Simulation summary

Q: What does PET-OMat-S (machine-learned potential) give for HfSiO₄ in Cmmm, No. 65?
A: The lowest optical phonon at the zone centre (negative if imaginary) is 147.8 cm⁻¹.

Q: What does PET-MAD-S 1.6 (machine-learned potential) give for In₂AlP₂As in P3̄m1, No. 164?
A: The lowest optical phonon at the zone centre (negative if imaginary) is 80.57 cm⁻¹.